When the band of the Mo-O stretch of O bonded to Mo (one mode per cell) at the reacting site before the step O-H* + O-MoOCl3* → (O)2MoOCl2* + HCl (earlier: MoOCl4 binds at O-H and loses Cl as HCl) on OH-terminated amorphous SiO2 (4.1 OH nm⁻²) (A_cell = 1.5 nm²) is calculated with PBEsol (remark: one small patch, and a learned potential made the glass), the mean length of the stretching bonds is 1.662 Å.